Simulation summary

the fcc Al(111)/F/fcc Al(111) junction with 8 F atoms per nm² (listed from the bottom up, close-packed rows parallel, the two leads twinned) was studied in DFT (r2SCAN) (remark: an idealized interface), where its shortest F-Al distance equals 1.84 Å.
the aqueous reaction Ti(OH)3-OSi(OH)3 + HF (Ti–O cleavage, Ti silicate cluster model) (pathway with the entering group first bound to the metal, at 1 M etchant with 3 more explicit waters) was studied in ωB97M-V/SMD//B3LYP-D4 (remark: this method missed its lab check; includes the metal's uptake of water; the metal may hold too few waters; forms with a further bridge, which can be much lower, were left out), where its electronic energy of the product complex relative to the separated reactants equals -74.3 kJ/mol.
The etch step (*N)2(*NH)Si(NH2) + HI(g) → (*N)2(*NH)SiI + NH3(g) (HI replacing NH2) on β-Si3N4(0001) with 6.0 NH2 and 6.0 NH per nm² (1.50 nm² cell) was studied in ωB97M-V//r²SCAN+rVV10 (remark: r2SCAN+rVV10 missed its lab check on barriers; a higher saddle may lie on the way; the saddle covers only a later part of the step; the saddle covers only part of the step; the saddle may be that of another motion), where its reverse barrier (from the adsorbed products) equals 1.35 eV.
MoO2Cl2/H(1 ML, fcc)/Ru(0001) (associative (non-dissociative) adsorption at 0.99 nm⁻²) was studied in vdW-DF2 (remark: not checked against measurements), where its adsorption energy (negative if bound) equals -0.39 eV.
Within DFT (r2SCAN), W at the coincidence-site interface joining Mo(001) to TiN(001) (solute at the most open of the Mo sites, 0.79 nm² of interface per solute, matching 8:9 surface unit cells, rotated 45°, TiN at -0.7% and -0.7% strain) (remark: not checked against measurements; an idealized interface, with no sites tried inside the TiN) is found to have a segregation energy from a substitutional site in bulk Mo (negative if bound) of 0.24 eV.
Within PBE0-D3(BJ)/SMD//B3LYP-D4, the aqueous cleavage of the Si-N bond of Si(NH2)2F-NHSiH3 (a cluster model of silicon nitride) by H2SO4 (3 further explicit waters, etchant at 1 mol/L, its parts already together, associative path) (remark: this method missed its lab check; the change with temperature is unreliable; probably overstates the barrier, as another protonated group would leave first; ωB97M-V's Si-N barriers are far below those from measured etch rates) is found to have a log10 of the Eyring rate per bond in s⁻¹ (80 °C, 1 mol/L of preassociated etchant) of 7.4 and a log10 of the Eyring rate per bond in s⁻¹ (160 °C, 1 mol/L of preassociated etchant) of 8.7.
Within PBE0-D3(BJ)//ωB97X-D3(BJ), an intermediate local minimum on the gas-phase silylation path from PtCl2(CO)2 + SiH2Cl2 to Pt(SiHCl2)Cl(CO)2 + HCl (singlet, containing the reactant's Pt–Cl bond and the product's Pt–Si bond but no other reacting bond) (remark: not checked against measurements) is found to have an enthalpy at 298 K relative to the separated reactants of 23.9 kJ/mol.
Within rev-vdW-DF2, dissociation of adsorbed Al(CH3)2ClI into adsorbed Al(CH3)2Cl and an adsorbed I atom on Al-terminated γ-TiAl(110) (remark: this method puts whole depositions too far uphill) is found to have a reaction energy (each species adsorbed separately) of -0.19 eV.